Simulation summary

Task: estimate the r2SCAN+rVV10 shifted to the HSE06 gap result for tetragonal Ag₂InGaTe₄ (space group #82).
Answer: refractive index extrapolated to infinite wavelength 3.02, high-frequency dielectric constant ε∞ 9.12, refractive index n (λ = 589 nm) 3.66, Δn(λ → ∞) 0.002, double refraction for 589 nm light 0.001 and direct optical absorption onset E_onset at 1 μm⁻¹ 1.25 eV

Q: What does r2SCAN+rVV10 shifted to the HSE06 gap give for monoclinic CsAuI₂Br₂ (space group #14)?
A: The refractive index extrapolated to infinite wavelength is 2.46, the high-frequency dielectric constant ε∞ is 6.05, the refractive index n (λ = 589 nm) is 2.56, the Δn(λ → ∞) is 0.275, the double refraction for 589 nm light is 1.479 and the direct optical absorption onset E_onset at 1 μm⁻¹ is 1.75 eV.

Task: estimate the r2SCAN+U shifted to the HSE06 gap result for tetragonal CaNi₂O₄ (space group #141).
Answer: refractive index extrapolated to infinite wavelength 2.35, high-frequency dielectric constant ε∞ 5.51, refractive index n (λ = 589 nm) 2.61, Δn(λ → ∞) 0.298, double refraction for 589 nm light 0.282 and direct optical absorption onset E_onset at 1 μm⁻¹ 2.41 eV

Task: estimate the r2SCAN shifted to the HSE06 gap result for rhombohedral GaTiV₃Se₈ (space group #160).
Answer: refractive index extrapolated to infinite wavelength 3.38, high-frequency dielectric constant ε∞ 11.4, refractive index n (λ = 589 nm) 3.54, Δn(λ → ∞) 0.144, double refraction for 589 nm light 1.118 and direct optical absorption onset E_onset at 1 μm⁻¹ 1.11 eV

Q: What does r2SCAN+U shifted to the HSE06 gap give for rhombohedral NiIn₂GeO₆ (space group #146)?
A: The refractive index extrapolated to infinite wavelength is 2.01, the high-frequency dielectric constant ε∞ is 4.03, the refractive index n (λ = 589 nm) is 2.05, the Δn(λ → ∞) is 0.044, the double refraction for 589 nm light is 0.045 and the Abbe number is 30.

Task: estimate the r2SCAN shifted to the HSE06 gap result for monoclinic Li₂Ba₂CeO₅ (space group #12).
Answer: refractive index extrapolated to infinite wavelength 1.94, high-frequency dielectric constant ε∞ 3.75, refractive index n (λ = 589 nm) 1.98, Δn(λ → ∞) 0.122, double refraction for 589 nm light 0.134 and Abbe number 31

Q: What does r2SCAN+rVV10 shifted to the HSE06 gap give for monoclinic C₁₄H₁₀Cl₂Fe₂O₄Si (space group #15)?
A: The refractive index extrapolated to infinite wavelength is 1.85, the high-frequency dielectric constant ε∞ is 3.43, the refractive index n (λ = 589 nm) is 1.90, the Δn(λ → ∞) is 0.125, the double refraction for 589 nm light is 0.141 and the Abbe number is 23.

Q: What does r2SCAN+rVV10 shifted to the HSE06 gap give for monoclinic C₁₄H₁₄S₂ (space group #14)?
A: The refractive index extrapolated to infinite wavelength is 1.86, the high-frequency dielectric constant ε∞ is 3.47, the refractive index n (λ = 589 nm) is 1.92, the Δn(λ → ∞) is 0.386, the double refraction for 589 nm light is 0.447 and the Abbe number is 20.

Task: estimate the r2SCAN+rVV10 shifted to the HSE06 gap result for C16H18N4Na2O12V2 (space group P-1).
Answer: refractive index extrapolated to infinite wavelength 1.97, high-frequency dielectric constant ε∞ 3.88, refractive index n (λ = 589 nm) 2.22, Δn(λ → ∞) 0.611, double refraction for 589 nm light 1.059 and direct optical absorption onset E_onset at 1 μm⁻¹ 2.42 eV

Q: What does r2SCAN shifted to the HSE06 gap give for CsAcO2 (space group R-3m)?
A: The refractive index extrapolated to infinite wavelength is 1.88, the high-frequency dielectric constant ε∞ is 3.55, the refractive index n (λ = 589 nm) is 1.92, the Δn(λ → ∞) is 0.045, the double refraction for 589 nm light is 0.050 and the Abbe number is 35.

Task: estimate the r2SCAN shifted to the HSE06 gap result for triclinic Li₂AgHgF₈ (space group #2).
Answer: refractive index extrapolated to infinite wavelength 1.95, high-frequency dielectric constant ε∞ 3.79, refractive index n (λ = 589 nm) 2.79, Δn(λ → ∞) 0.868, double refraction for 589 nm light 2.552 and direct optical absorption onset E_onset at 1 μm⁻¹ 2.25 eV

Q: What does r2SCAN+U shifted to the HSE06 gap give for orthorhombic Mn₂AlO₄ (space group #62)?
A: The refractive index extrapolated to infinite wavelength is 2.14, the high-frequency dielectric constant ε∞ is 4.59, the refractive index n (λ = 589 nm) is 2.44, the Δn(λ → ∞) is 0.250, the double refraction for 589 nm light is 0.340 and the direct optical absorption onset E_onset at 1 μm⁻¹ is 1.87 eV.

Task: estimate the r2SCAN+U shifted to the HSE06 gap result for CrH2P3O10 (space group P21/c).
Answer: refractive index extrapolated to infinite wavelength 1.61, high-frequency dielectric constant ε∞ 2.58, refractive index n (λ = 589 nm) 1.62, Δn(λ → ∞) 0.029, double refraction for 589 nm light 0.031 and Abbe number 61

Q: What does r2SCAN shifted to the HSE06 gap give for orthorhombic InAsO₃ (space group #62)?
A: The refractive index extrapolated to infinite wavelength is 2.12, the high-frequency dielectric constant ε∞ is 4.49, the refractive index n (λ = 589 nm) is 2.18, the Δn(λ → ∞) is 0.057, the double refraction for 589 nm light is 0.053 and the Abbe number is 23.

Q: What does r2SCAN+U shifted to the HSE06 gap give for monoclinic K₂Ni₂Mo₃O₁₂ (space group #14)?
A: The refractive index extrapolated to infinite wavelength is 1.92, the high-frequency dielectric constant ε∞ is 3.69, the refractive index n (λ = 589 nm) is 1.97, the Δn(λ → ∞) is 0.027, the double refraction for 589 nm light is 0.030 and the Abbe number is 26.

Q: What does r2SCAN+rVV10 shifted to the HSE06 gap give for triclinic C₇H₉NO₆S (space group #2)?
A: The refractive index extrapolated to infinite wavelength is 1.71, the high-frequency dielectric constant ε∞ is 2.93, the refractive index n (λ = 589 nm) is 1.75, the Δn(λ → ∞) is 0.309, the double refraction for 589 nm light is 0.350 and the Abbe number is 26.

Task: estimate the r2SCAN+U shifted to the HSE06 gap result for monoclinic MnFeP₄O₁₂ (space group #15).
Answer: refractive index extrapolated to infinite wavelength 1.64, high-frequency dielectric constant ε∞ 2.68, refractive index n (λ = 589 nm) 1.65, Δn(λ → ∞) 0.028, double refraction for 589 nm light 0.029 and Abbe number 65

Task: estimate the r2SCAN shifted to the HSE06 gap result for orthorhombic LaMnN₂ (space group #59).
Answer: refractive index extrapolated to infinite wavelength 3.24, high-frequency dielectric constant ε∞ 10.5, refractive index n (λ = 589 nm) 4.06, Δn(λ → ∞) 0.140, double refraction for 589 nm light 0.496 and direct optical absorption onset E_onset at 1 μm⁻¹ 1.62 eV

Task: estimate the r2SCAN shifted to the HSE06 gap result for trigonal ordered Mg₀.₅Zn₀.₅O (space group #156).
Answer: refractive index extrapolated to infinite wavelength 1.77, high-frequency dielectric constant ε∞ 3.14, refractive index n (λ = 589 nm) 1.81, Δn(λ → ∞) 0.001, double refraction for 589 nm light 0.003 and Abbe number 26

Task: estimate the r2SCAN+rVV10 shifted to the HSE06 gap result for monoclinic Cd₃Ga₂Te₆ (space group #5).
Answer: refractive index extrapolated to infinite wavelength 2.85, high-frequency dielectric constant ε∞ 8.11, refractive index n (λ = 589 nm) 3.28, Δn(λ → ∞) 0.052, double refraction for 589 nm light 0.050 and direct optical absorption onset E_onset at 1 μm⁻¹ 1.62 eV

Task: estimate the r2SCAN+rVV10 shifted to the HSE06 gap result for TaSe2 (space group C2/m).
Answer: refractive index extrapolated to infinite wavelength 3.77, high-frequency dielectric constant ε∞ 14.2, refractive index n (λ = 589 nm) 4.11, Δn(λ → ∞) 1.383, double refraction for 589 nm light 1.831 and direct optical absorption onset E_onset at 1 μm⁻¹ 0.83 eV

Q: What does r2SCAN shifted to the HSE06 gap give for Ba2MoO5 (space group Pna21)?
A: The refractive index extrapolated to infinite wavelength is 2.13, the high-frequency dielectric constant ε∞ is 4.52, the refractive index n (λ = 589 nm) is 2.19, the Δn(λ → ∞) is 0.041, the double refraction for 589 nm light is 0.046 and the Abbe number is 23.

Task: estimate the r2SCAN shifted to the HSE06 gap result for GdHoAg2O4 (space group P-3m1).
Answer: refractive index extrapolated to infinite wavelength 2.09, high-frequency dielectric constant ε∞ 4.39, refractive index n (λ = 589 nm) 2.17, Δn(λ → ∞) 0.072, double refraction for 589 nm light 0.094 and Abbe number 20

Task: estimate the r2SCAN shifted to the HSE06 gap result for trigonal NaLi₂Ba₃H₉ (space group #164).
Answer: refractive index extrapolated to infinite wavelength 2.02, high-frequency dielectric constant ε∞ 4.10, refractive index n (λ = 589 nm) 2.11, Δn(λ → ∞) 0.002, double refraction for 589 nm light 0.002 and Abbe number 16